Calculated properties

GGA-PBEsol run on BeGaAlSe4 in I-4, -0.8% equibiaxial strain in (001) finished: energy relative to the unstrained cell = 0.680 meV/atom, mean in-plane stress, positive in tension = -0.629 GPa
r2SCAN-L run on Si5C3Ge2 in I-4m2, -0.8% equibiaxial strain in (001) (remark: doubtful) finished: energy relative to the unstrained cell = 1.336 meV/atom
HSE run on Ni3SnN in Pm-3m, -1.5% equibiaxial strain in (111) (remark: doubtful: the k-mesh, or the interpolation on it, may be too coarse) finished: energy relative to the unstrained cell = -1.166 meV/atom, mean in-plane stress, positive in tension = -0.694 GPa
r²SCAN run on YInSc2Al2N6 in Cm, strained +1.5% in shear between [001] and [010] finished: energy relative to the unstrained cell = 1.328 meV/atom, shear stress = 2.546 GPa
r²SCAN run on Mg5ZnO6 in P-6m2, +2% biaxial strain in the (11-20) plane finished: energy relative to the unstrained cell = 4.896 meV/atom, mean in-plane stress, positive in tension = 3.918 GPa
r²SCAN run on Hg3ZnTe4 in Pm, -1.2% uniaxial strain along [100] finished: energy relative to the unstrained cell = 0.946 meV/atom, uniaxial stress, positive in tension = -0.740 GPa
PET-OMAD-S (machine-learned potential) run on Zn3Ga2Se6 in R3, -1% [0001] uniaxial strain finished: energy relative to the unstrained cell = 0.648 meV/atom, uniaxial stress, positive in tension = -0.904 GPa
GGA-PBEsol run on ReO3-type WO3, strained +6.75% in shear between [001] and [110] finished: energy relative to the unstrained cell = 13.53 meV/atom, shear stress = 4.664 GPa
PET-OMat-S (machine-learned potential) run on FeN4 in P-1, -1% equibiaxial strain in (001) finished: energy relative to the unstrained cell = 2.976 meV/atom, mean in-plane stress, positive in tension = -6.579 GPa
MEAM (force field) run on L12 MnNi3 in Pm-3m, -2% [110] uniaxial strain finished: energy relative to the unstrained cell = 3.032 meV/atom, uniaxial stress, positive in tension = -4.429 GPa
PET-OMat-S (machine-learned potential) run on VMnAl2 in F-43m, -3% [110] uniaxial strain finished: energy relative to the unstrained cell = 4.981 meV/atom, uniaxial stress, positive in tension = -3.891 GPa
rev-vdW-DF2 run on HfSn2O6 in P-31m, +2.4% [0001] uniaxial strain finished: energy relative to the unstrained cell = 3.103 meV/atom, uniaxial stress, positive in tension = 3.609 GPa
r²SCAN run on ZnO2 in Pa-3, (110)-plane biaxial strain: +1%, cell clamped out of plane finished: energy relative to the unstrained cell = 2.211 meV/atom, mean in-plane stress, positive in tension = 3.591 GPa
r2SCAN+SOC run on BaLaAgS3 in Cmcm, +3% [001] uniaxial strain finished: energy relative to the unstrained cell = 5.071 meV/atom, uniaxial stress, positive in tension = 1.996 GPa
r²SCAN run on Na2LiRhH6 in P-3m1, -1.6% equibiaxial strain in (0001) finished: energy relative to the unstrained cell = 1.241 meV/atom, mean in-plane stress, positive in tension = -1.115 GPa
rMS-RPBEl run on YAlO3 in Pnma, -1.2% uniaxial strain along [100] finished: energy relative to the unstrained cell = 1.165 meV/atom, uniaxial stress, positive in tension = -2.838 GPa
r²SCAN run on W8NbMo in P-1, (001)-plane biaxial strain: -4.5%, cell clamped out of plane finished: energy relative to the unstrained cell = 156.2 meV/atom, mean in-plane stress, positive in tension = -39.05 GPa
r²SCAN run on AlB2P2As in I-4m2, (001)-plane biaxial strain: +2%, cell clamped out of plane finished: energy relative to the unstrained cell = 10.39 meV/atom, mean in-plane stress, positive in tension = 5.368 GPa
MACE-MPA-0 (machine-learned potential) run on TiAgB in Cmcm, +2.4% biaxial strain in the (100) plane finished: energy relative to the unstrained cell = 9.785 meV/atom, mean in-plane stress, positive in tension = 4.907 GPa
MACE-MPA-0+D3(BJ) (machine-learned potential) run on Cu2Bi2O2SSe in P4mm, [001] axis strained by +2.4%, remaining dimensions unchanged finished: energy relative to the unstrained cell = 3.036 meV/atom, uniaxial stress, positive in tension = 2.382 GPa
GGA-PBEsol run on RbKO2 in C2/c, +0.75% [001] uniaxial strain finished: energy relative to the unstrained cell = 0.112 meV/atom, uniaxial stress, positive in tension = 0.239 GPa
r²SCAN run on Sc3InN4 in Cmmm, +4.5% equibiaxial strain in (001) finished: energy relative to the unstrained cell = 61.66 meV/atom, mean in-plane stress, positive in tension = 17.74 GPa
GGA-PBEsol run on B2AsSb in P-4m2, -1.5% [001] uniaxial strain finished: energy relative to the unstrained cell = 2.225 meV/atom, uniaxial stress, positive in tension = -2.966 GPa
rigid-ion Morse (force field) run on MgZnO2 in I4_1/amd, -2.4% [001] uniaxial strain finished: energy relative to the unstrained cell = 4.744 meV/atom, uniaxial stress, positive in tension = -7.153 GPa
GGA-PBEsol run on Ba3Ti2O7 in Fmm2, [010] axis strained by -2.25%, remaining dimensions unchanged finished: energy relative to the unstrained cell = 5.115 meV/atom, uniaxial stress, positive in tension = -5.465 GPa
bond-order (force field) run on ZnTe, strained +4.5% in shear between [110] and [001] finished: energy relative to the unstrained cell = 4.526 meV/atom, shear stress = 1.163 GPa
PET-OMat-S (machine-learned potential) run on Ca10CuAg in I4/mmm, +1.2% equibiaxial strain in (110) finished: energy relative to the unstrained cell = 1.326 meV/atom, mean in-plane stress, positive in tension = 0.493 GPa
SevenNet-0 (machine-learned potential) run on AgTlGeF6 in P312, -4.5% equibiaxial strain in (0001) finished: energy relative to the unstrained cell = 13.28 meV/atom, mean in-plane stress, positive in tension = -2.387 GPa
MACE-MPA-0 (machine-learned potential) run on HfFe4Pd in F-43m, strained +6.75% in shear between [110] and [001] finished: energy relative to the unstrained cell = 18.56 meV/atom, shear stress = 6.294 GPa
GGA-PBEsol run on Be4CdTe5 in I-4m2, -0.8% uniaxial strain along [001] finished: energy relative to the unstrained cell = 0.312 meV/atom, uniaxial stress, positive in tension = -0.512 GPa
GGA-PBEsol run on SrCa3Te2S2 in Cmmm, -1.5% biaxial strain in the (001) plane finished: energy relative to the unstrained cell = 3.823 meV/atom, mean in-plane stress, positive in tension = -1.486 GPa
DFT-LDA run on Mg2Zn2STe3 in Pmm2, +2% [100] uniaxial strain finished: energy relative to the unstrained cell = 1.828 meV/atom, uniaxial stress, positive in tension = 1.066 GPa